{"formula": "Ta2CrCN2", "sg": "P-6m2", "xc": "PET-OMat-S (machine-learned potential)", "atomic volume [Å^3/atom]": 10.3}
{"formula": "NiAg2Al5", "sg": "Pmm2", "xc": "EAM (force field)", "remark": "doubtful: it relaxed to a cell whose proportions differ from the given one's by over 8%", "atomic volume [Å^3/atom]": 16.1}